Simulation summary

## wurtzite indium nitride [P63mc], neutral indium vacancy, 36 atoms per supercell
PBEsol results
average displacement of first-nearest-neighbor atoms away from the defect site: 0.223 Å
largest displacement of a host atom: 0.295 Å

## trigonal ZrMoN2 [P3m1], neutral molybdenum vacancy, -0.5% biaxial epitaxial strain on (0001) (ordered-phase indexing), 36-atom simulation cell
PBEsol results
average displacement of first-nearest-neighbor atoms away from the defect site: 0.127 Å
largest displacement of a host atom: 0.147 Å

## monoclinic Na3Li3CdBr8 [C2/m], neutral antisite cadmium on the sodium sublattice (site 1 of 2), 30 atoms per supercell
PBEsol results
average displacement of first-nearest-neighbor atoms away from the defect site: 0.040 Å
largest displacement of a host atom: 0.060 Å

## trigonal MgCd2SeTe2 [P3m1], neutral magnesium vacancy, 24 atoms per supercell
PBE results
average displacement of first-nearest-neighbor atoms away from the defect site: -0.024 Å
largest displacement of a host atom: 0.299 Å

## rutile hafnium oxide, neutral oxygen vacancy, 24 atoms per supercell
LDA results
average displacement of first-nearest-neighbor atoms away from the defect site: -0.012 Å
largest displacement of a host atom: 0.041 Å

## monoclinic SnGeSi4N8 [Pm], neutral nitrogen vacancy (site 1 of 8), 28 atoms per supercell
PBE results
average displacement of first-nearest-neighbor atoms away from the defect site: -0.105 Å
largest displacement of a host atom: 0.605 Å

## monoclinic MgSn2GeO4 [Pm], neutral tin vacancy (site 1 of 2), 32 atoms per supercell
rVV10 results
average displacement of first-nearest-neighbor atoms away from the defect site: 0.635 Å
largest displacement of a host atom: 2.176 Å

## zeta′-Au5Sn, neutral tin vacancy, 24 atoms per supercell
PBEsol results
average displacement of first-nearest-neighbor atoms away from the defect site: -0.078 Å
largest displacement of a host atom: 0.089 Å

## orthorhombic HfTiNb2N4 [Pmm2], neutral titanium vacancy, 32 atoms per supercell
PBEsol results
average displacement of first-nearest-neighbor atoms away from the defect site: 0.087 Å
largest displacement of a host atom: 0.103 Å

## orthorhombic GeSi3O8 [Cmmm], neutral oxygen vacancy (site 2 of 3), 24 atoms per supercell
PBEsol results
average displacement of first-nearest-neighbor atoms away from the defect site: -0.064 Å
largest displacement of a host atom: 0.417 Å

## W3GeSi5 [Fmm2], neutral Si vacancy (next to 1 Ge, 4 Si and 5 W), 27-atom cell
PBEsol results
average displacement of first-nearest-neighbor atoms away from the defect site: -0.013 Å
largest displacement of a host atom: 0.143 Å

## tetragonal Cs2NaBiF6 [P4/mmm], neutral cesium vacancy, 30 atoms per supercell
PBEsol results
average displacement of first-nearest-neighbor atoms away from the defect site: 0.038 Å
largest displacement of a host atom: 0.261 Å

## Ba2AlTaO6 [Fm-3m], neutral Al vacancy, 40-atom cell
PBEsol results
average displacement of first-nearest-neighbor atoms away from the defect site: 0.091 Å
largest displacement of a host atom: 0.091 Å

## tetragonal BaMg2Zn2Si3 [P-4m2], neutral silicon vacancy (5-fold site), 32 atoms per supercell
PBEsol results
average displacement of first-nearest-neighbor atoms away from the defect site: -0.129 Å
largest displacement of a host atom: 0.486 Å

## niobium gallium carbide MAX phase, neutral carbon vacancy, 32 atoms per supercell
PBEsol results
average displacement of first-nearest-neighbor atoms away from the defect site: -0.008 Å
largest displacement of a host atom: 0.030 Å

## rhombohedral Li2TaNbO6 [R3], neutral lithium vacancy (site 1 of 2), 40 atoms per supercell
PBE results
average displacement of first-nearest-neighbor atoms away from the defect site: 0.088 Å
largest displacement of a host atom: 0.212 Å

## NiCoSi4 [R-3m], neutral Ni-on-Co antisite, 24-atom cell
PBE results
average displacement of first-nearest-neighbor atoms away from the defect site: 0.028 Å
largest displacement of a host atom: 0.028 Å

## trigonal lithium niobate, neutral antisite lithium on the niobium sublattice, 40 atoms per supercell
PBE results
average displacement of first-nearest-neighbor atoms away from the defect site: 0.141 Å
largest displacement of a host atom: 0.220 Å

## 2H-copper indium oxide [P63/mmc], neutral indium vacancy, 32 atoms per supercell
PBEsol results
average displacement of first-nearest-neighbor atoms away from the defect site: 0.200 Å
largest displacement of a host atom: 0.289 Å

## kyanite (Al2SiO5), neutral antisite aluminum on the silicon sublattice (site 1 of 2), 32 atoms per supercell
r2SCAN results
average displacement of first-nearest-neighbor atoms away from the defect site: 0.107 Å
largest displacement of a host atom: 0.132 Å

## triclinic AlBNAs [P1], neutral nitrogen vacancy, 36 atoms per supercell
PBEsol results
average displacement of first-nearest-neighbor atoms away from the defect site: 0.263 Å
largest displacement of a host atom: 1.242 Å

## HfZrTi2Si8 [Amm2], neutral Si vacancy (site 6 of 6), 36-atom cell
r2SCAN results
average displacement of first-nearest-neighbor atoms away from the defect site: -0.016 Å
largest displacement of a host atom: 0.094 Å

## trigonal In2Ga3AlN6 [P3m1], neutral nitrogen vacancy (site 3 of 6), 48 atoms per supercell
PBEsol results
average displacement of first-nearest-neighbor atoms away from the defect site: -0.050 Å
largest displacement of a host atom: 0.290 Å

## Rb2Hf2O5 [P4/mmm], neutral O vacancy (6-fold site), 36-atom cell
PBE results
average displacement of first-nearest-neighbor atoms away from the defect site: 0.020 Å
largest displacement of a host atom: 0.061 Å